DFT results

At the DFT (PBE) level, Ag3Cu3Sn2 (Pmm2) (-1.5% biaxial strain in the (100) plane) (remark: doubtful) shows an elastic strain energy of 2.265 meV per atom.
At the Tersoff (force field) level, GeSi3 (Pmn21) (-1.5% biaxial strain in the (010) plane) shows an elastic strain energy of 5.835 meV per atom and a mean in-plane stress (negative in compression) of -3.041 GPa.
According to rigid-ion Morse (force field), NiZnTi2O6 (R3) (-2% uniaxial strain along [1-100]) has an elastic strain energy of 3.543 meV per atom and an axial stress under uniaxial loading (tensile positive) of -5.527 GPa.
According to DFT (PBE), AgLaSTe (P2₁/c) (-0.8% (010) biaxial strain) has an elastic strain energy of 0.966 meV per atom and a mean in-plane stress (negative in compression) of -0.723 GPa.
According to DFT (PBE), PtSr₂TeO₆ (I4/m) (+0.75% (100) biaxial strain) has an elastic strain energy of 0.897 meV per atom and a mean in-plane stress (negative in compression) of 1.542 GPa.
At the DFT (LDA) level, ordered W₀.₇₅Mo₀.₂₅O₃ (Cmmm) (shear strain of +2.25% between the [001] and [100] directions) shows an elastic strain energy of 1.438 meV per atom and a shear stress τ of 1.514 GPa.
According to SevenNet-0 (machine-learned potential), Sn3STe2 (P-3m1) (+1% uniaxial strain along [0001]) has an elastic strain energy of 0.275 meV per atom and an axial stress under uniaxial loading (tensile positive) of 0.299 GPa.
At the MACE-MPA-0 (machine-learned potential) level, 24R-SiC (R3m) (+1.2% biaxial strain in the (0001) plane) shows an elastic strain energy of 5.349 meV per atom and a mean in-plane stress (negative in compression) of 6.646 GPa.
According to MACE-MPA-0 (machine-learned potential), CrTiN₂ (P2/m) (shear strain of +4.5% between the [001] and [010] directions) has an elastic strain energy of 6.786 meV per atom and a shear stress τ of 5.528 GPa.
At the DFT (PBEsol) level, antifluorite disodium selenide (Fm3̄m) (ε_[001] = -2%, uniaxial) shows an elastic strain energy of 1.318 meV per atom and an axial stress under uniaxial loading (tensile positive) of -0.777 GPa.
At the PET-MAD-S 1.6+D3(BJ) (machine-learned potential) level, In₄N₃Cl₃ (Cm) (-1% (001) biaxial strain) shows an elastic strain energy of 1.230 meV per atom and a mean in-plane stress (negative in compression) of -0.964 GPa.
According to PET-MAD-S 1.6 (machine-learned potential), TiZr₂HfO₈ (Pm) (ε_[001] = +0.5%, uniaxial) has an elastic strain energy of 0.052 meV per atom and an axial stress under uniaxial loading (tensile positive) of 0.177 GPa.
At the DFT (PBE) level, ordered Ge₀.₇₅Si₀.₂₅O₂ (C2) (ε_[100] = +2%, uniaxial) shows an elastic strain energy of 0.748 meV per atom and an axial stress under uniaxial loading (tensile positive) of 0.819 GPa.
At the PET-OMat-S (machine-learned potential) level, Ba2PbHf3O9 (P4/mmm) (+0.75% biaxial strain in the (110) plane) shows an elastic strain energy of 1.635 meV per atom and a mean in-plane stress (negative in compression) of 2.327 GPa.
At the PET-OMAD-S (machine-learned potential) level, rhombohedral CsGeBr3 (R3m) (-1% biaxial strain in the (0001) plane) shows an elastic strain energy of 0.655 meV per atom and a mean in-plane stress (negative in compression) of -0.325 GPa.
According to PET-MAD-S 1.6 (machine-learned potential), In₅IrLa (P4/mmm) (-0.8% (001) biaxial strain) has an elastic strain energy of 1.108 meV per atom and a mean in-plane stress (negative in compression) of -0.934 GPa.